Compound & System & Theory & Remark & N 1s core-electron binding energy (CEBE) from the adsorbate-free substrate's vacuum level on a scale anchored to one measured line [eV] & N 1s binding energy shift relative to the substrate peak [eV] & ΔBE_initial(N 1s) vs. substrate peak [eV] & N 1s final-state shift vs. the substrate line [eV] \\
\hline
β-Si3N4(0001) with 6.0 NH2 and 6.0 NH per nm² & N atom (in C4H12NSi; bonded to 2 C and Si; accepting an H bond from N) of the adsorbed product of the step N-H* + SiMe2(NMe2)2 → N-SiMe2(NMe2)* + HNMe2, coverage 0.67 per nm² & r2SCAN ΔSCF on r2SCAN+rVV10 geometries & its lab check passed, but had no case like this; the product may have lower forms & 402.69 & 2.27 & 1.45 & 0.82 \\